Calculated properties

Within r2SCAN, InGa2N3 in I-4m2 (+3% uniaxial strain along [001], other dimensions held) is found to have an average nearest-neighbor distance ⟨d_NN⟩ of 2.015 Å, a shortest center-to-vertex distance in the N coordination polyhedron of 1.985 Å and a longest N bond length in the first coordination shell of 2.160 Å. Ga2Al3P5 in R3m, No. 160 (P = 1 GPa) was studied in Hartree-Fock, where its calculated energy gap equals 7.64 eV. Within HSE06, Ga5N2As3 in Imm2, No. 44 is found to have a calculated energy gap of 0.00 eV. Within rVV10, AlGeTe3 in C2/m, No. 12 is found to have a hole eff. mass (directional harmonic avg.) of 0.349 m_e, a polycrystalline shear modulus in the Voigt-Reuss-Hill approximation of 13.58 GPa, a modulus of elasticity (Hill average) of 35.12 GPa, a highest Γ-point phonon frequency of the simulation cell of 270.2 cm^-1 and a ν (Hill average) of 0.293. MoSi2 in P4/mmm was studied in LDA, where its density of states within about 0.2 eV of the Fermi energy equals 0.628 states/eV per atom and its mean Fermi speed equals 3.393 10⁵ m/s. InGa5As6 in P31m was studied in PBEsol, where its volume equals 23.5 Å³ per atom. ZrIrZnIn in F-43m, No. 216 (+1% [110] uniaxial strain) was studied in PET-OMat-S (machine-learned potential), where its volume equals 17.7 Å³ per atom. Within PBEsol, HfTiAsP in P6_3mc, No. 186 is found to have a density of states within about 0.2 eV of the Fermi energy of 0.286 states/eV per atom, a polycrystalline shear modulus in the Voigt-Reuss-Hill approximation of 90.03 GPa, a modulus of elasticity (Hill average) of 223.1 GPa, a C11 of 223.1 GPa, a C12 of 88.66 GPa and a C13 of 103.5 GPa.